DFT results

DFT (r2SCAN) gives a Zn atom (bonded to 4 O at 1.97 to 2.07 Å) in amorphous InGaZnO$_4$ cooled from the melt at 3 K/ps (defect-free, quenched sample 8) (remark: such values missed their lab check; a learned potential made the glass) a quadrupole coupling C_Q of ⁶⁷Zn of 24.8 MHz and a field-gradient asymmetry η of 0.30.